With RPBE//r2SCAN+rVV10, we obtain for the reaction Sr(Me2amd)* + F* + H(Me2amd)(g) → Sr(Me2amd)2* + HF(g) (Me2amd = N,N'-dimethylacetamidinate) at a top Sr atom (originally bonded to 7 F) on SrF$_{2}$(111) surface (lateral cell area of 1.29 nm²) (remark: not checked against measurements) a reaction energy of ligand uptake of 2.12 eV.
With HSE06 on r2SCAN geometries, we obtain for an O atom (neighbours Ga at 1.87 Å (which has 4 O), In at 2.07 Å (5 O), In at 2.09 Å (3 O); 3.29 Å from the defect) at an O vacancy (charge +1; the missing O was bonded to 3 In; nearest metals In at 1.7 Å, In at 2.2 Å, In at 2.3 Å, In at 3.2 Å and In at 3.6 Å) in amorphous InGaZnO_x (In/Ga/Zn molar ratio 10/1/1) (remark: a learned potential made the glass; this form is never the stable one in HSE06) an integrated s spin density within the atom's PAW sphere of 0.004 electrons and a p contribution to the atom's net spin in its projector augmented-wave (PAW) sphere of 0.047 electrons.
Calculations on an isolated neutral Ge–Xe atom pair (different orbitals for different spins, lowest state found) with scalar-relativistic r2SCAN yield a difference between the numbers of majority- and minority-spin electrons at 0.3 Å of 2, a difference between the numbers of majority- and minority-spin electrons at 0.45 Å of 4, a difference between the numbers of majority- and minority-spin electrons at 0.5 Å of 4, a difference between the numbers of majority- and minority-spin electrons at 0.6 Å of 4, a difference between the numbers of majority- and minority-spin electrons at 0.7 Å of 2 and a difference between the numbers of majority- and minority-spin electrons at 0.8 Å of 2.
Calculations on interstitial Mo in wurtzite AlN (space group P63mc) (in the lowest form on its migration path) with r2SCAN (remark: the supercell may bias an open shell's anisotropy; not checked against measurements) yield a lowest eigenvalue of the elastic dipole tensor in charge state +2, with the Fermi level at the VBM (positive for lattice expansion) of 11.9 eV, a P$_{2}$ (principal elastic dipole components ordered P$_{1}$ ≤ P$_{2}$ ≤ P$_{3}$, positive = expansive), q = +2, E$_{F}$ = E$_{VBM}$ of 21.2 eV and a most positive principal value of the elastic dipole tensor for charge state +2, Fermi level pinned at the VBM (positive for an expansive defect) of 28.3 eV.
With rev-vdW-DF2 on r2SCAN+rVV10 geometries, we obtain for the reaction Si-O + H2 → Si-H + H-O of one molecule with one Si-O bond in amorphous silicon oxycarbide with 9% C and no H (modelled as Si42C10O64) (at one 1.68 Å bond picked for a low product, with the attacked Si bonded to 3 O and 1 C, and the leaving O to 2 Si at an angle of 125° to the bond) (remark: the same calculation in r2SCAN+rVV10 missed its lab check on reaction energies; the glass is a bond-switching model) an energy of the product minus that of the free molecule plus the empty glass of -0.16 eV.
With r2SCAN, we obtain for an O atom (bonded to 3 Ga; 2.50 Å from the defect) at an O vacancy holding one H (charge -1; as H on metal; the missing O was bonded to 1 Ga and 2 Zn; nearest metals Ga at 1.7 Å, Zn at 1.9 Å, Zn at 2.1 Å, Ga at 3.2 Å and Ga at 3.6 Å) in glassy InGaZnO$_{4}$ (remark: such values missed their lab check; a learned potential made the glass; it may ionize in a larger cell; metals trap two of the electrons, and in HSE06 such forms are almost never as stable as charge +1) a ¹⁷O quadrupole coupling constant (C_Q) of 4.28 MHz and an electric-field-gradient (EFG) asymmetry η of 0.65.
With r2SCAN + transition-state theory, we obtain for interstitial H in amorphous In-Ga oxide (In:Ga = 3:1) (180-atom sample no. 4) (remark: a learned potential made the glass; the activation energy is too high, to judge by measurements) a diffusion activation energy of the defect (charge state +1, 100–400 °C) of 1.00 eV and a log10 of the pre-exponential factor of the diffusion coefficient in cm²/s, q = +1, from 100 to 400 °C of -2.0.
With scalar-relativistic Hartree-Fock, we obtain for an isolated neutral Mg–Lu atom pair (zero of energy at infinitely separated atoms, lowest electronic state obtained) (remark: not checked against measurements) an interaction energy at a separation of 2 Å of 4.214 eV, an interaction energy at a separation of 2.2 Å of 2.375 eV, an interaction energy at a separation of 2.4 Å of 1.309 eV, an interaction energy at a separation of 2.6 Å of 0.761 eV, an interaction energy at a separation of 2.8 Å of 0.272 eV and an interaction energy at a separation of 3 Å of 0.005 eV.
Calculations on the band of the Si-O stretch of OH bonded to Ga and Si (mixed with the motion of the slab's own bonds; one mode per cell) at the reacting site after the step O-H* + GaMe3 → O-GaMe2* + CH4 on α-cristobalite SiO$_{2}$(101) surface with 4.9 single silanol groups per nm² (lateral cell size 1.6 nm²) with rev-vdW-DF2 (remark: such values missed their lab check in r2SCAN+rVV10; the product may have lower forms) yield a harmonic frequency of 833 cm⁻¹.
With r2SCAN, we obtain for $\mathrm{H_{i}}$ in zirconium silicate (space group I4$_{1}$/amd, no. 141) (charge +1, atom: Zr with 8 O at 2.09 to 2.49 Å, 2.9 Å from the defect) a QTAIM atomic charge of Zr in the ground state of 2.75 e and a Δq$_{Bader}$(Zr) relative to the pristine bulk of 0.00 e.
Calculations on the $\mathrm{H_{i}}$–$\mathrm{C_{Si}}$ complex in 4H-silicon carbide (space group P6$_{3}$mc, no. 186) (4H polytype, charge -1, Cs symmetry, atom: the defect's C, with 1 H and 3 C as neighbours) with r2SCAN yield a maximum eigenvalue of the atom's 3×3 on-site Hessian block (all other atoms frozen) of 40.7 eV/Å², an on-site force constant along the intermediate principal axis (all other atoms fixed) of 22.5 eV/Å² and a self-force constant along the softest principal axis with the rest of the lattice frozen of 22.3 eV/Å².
With r2SCAN+rVV10//rev-vdW-DF2, we obtain for surface decomposition of Al(CH$_{3}$)$_{2}$F* to Al(CH$_{3}$)$_{2}$* + F* on the Al termination of RuAl(100) (remark: this method puts whole depositions too far uphill) a ΔE of reaction with adsorbates at infinite separation of 1.01 eV.